First-principles data

r2SCAN+rVV10 predicts that ScRuNiIn (F-43m, #216) has an energy of formation of -0.43 eV/atom.
LDA predicts that RuCo8 (I4/mmm, #139) (remark: doubtful: it includes the strain energy of another functional's geometry) has an energy of formation of 0.16 eV/atom.